DFT results

Task: estimate the DFT-r2SCAN result for BaCd2Sb in P4mm.
Answer: D(E) averaged from about 0.2 eV below to about 0.2 eV above E_F 0.470 states/eV per atom, mean Fermi speed 4.578 10⁵ m/s, directionally averaged bare plasma frequency 3.105 eV, free-carrier plasma energy in the ab plane 3.234 eV, Drude ħω_p (c-axis component) 2.829 eV and mean ρ_0 × λ over crystal directions 27.84 10⁻¹⁶ Ω m²